isolated slab with 8 metal-atom layers built from bulk ferroelectric Pca21 ZrO2 in the (011) orientation, ε_biaxial = -3%, bare slab, polar axis ∥ [001] by r2SCAN+rVV10 (remark: not checked against measurements; it may have no barrier to the lower form; only metastable) → mean bond distance from O to its 2 nearest-neighbor cations at the surface the polarization points away from 2.00 Å, mean net atomic charge from Bader analysis for oxygen bonded to 2 cations on the face at the negative end of the polarisation -1.25 e, mean bond distance from O to its 3 nearest-neighbor cations at the surface the polarization points away from 2.12 Å, mean net atomic charge from Bader analysis for oxygen bonded to 3 cations on the face at the negative end of the polarisation -1.31 e
C2/m β-Ga2O3 as a free-standing (010) film of 10 cation layers, hkl for a 12.2 × 3.0 × 5.8 Å cell, adsorbate-free, in-plane cell optimized, areas quoted as cleaved by r2SCAN+rVV10 (remark: not checked against measurements) → ⟨M–O⟩ bond length of 2-coordinated surface O atoms 1.83 Å, average Bader charge on surface O atoms bonded to 2 cations -1.19 e, ⟨M–O⟩ bond length of 3-coordinated surface O atoms 1.92 Å, average Bader charge on surface O atoms bonded to 3 cations -1.27 e
freestanding Hf0.5Zr0.5O2 membrane with (001) faces and 6 cation layers, derived from the tetragonal P42/nmc polymorph, 4 H2O adsorbed on each side of the slab per 26 Å² cell, Hf and Zr on alternating planes, indexed to a 3.6 × 3.6 × 5.2 Å bulk cell by r2SCAN+rVV10 (remark: not checked against measurements; it may have no barrier to the lower form; some molecules are loosely bound and turn easily; sensitive to the arrangement of H; only metastable) → mean bond distance from O to its 2 nearest-neighbor cations at the surface where the vacuum level is lower 2.03 Å, mean Bader charge on O atoms coordinated by 2 cations on the lower-vacuum-level face -1.27 e, mean bond distance from O to its 4 nearest-neighbor cations at the surface where the vacuum level is lower 2.22 Å, mean Bader charge on O atoms coordinated by 4 cations on the lower-vacuum-level face -1.33 e, average bond length d of OH with 2 cation neighbors on the lower-vacuum-level side 2.24 Å, average Bader charge of OH bonded to 2 cations on the surface with the lower vacuum level -0.70 e
isolated slab with 8 metal-atom layers built from bulk ferroelectric Pca21 HfO2 in the (011) orientation, without surface passivation, polar axis along [001] by r2SCAN+rVV10 (remark: not checked against measurements; it may have no barrier to the lower form; only metastable) → mean bond distance from O to its 2 nearest-neighbor cations at the surface the polarization points away from 2.00 Å, mean net atomic charge from Bader analysis for oxygen bonded to 2 cations on the face at the negative end of the polarisation -1.25 e, mean bond distance from O to its 3 nearest-neighbor cations at the surface the polarization points away from 2.10 Å, mean net atomic charge from Bader analysis for oxygen bonded to 3 cations on the face at the negative end of the polarisation -1.30 e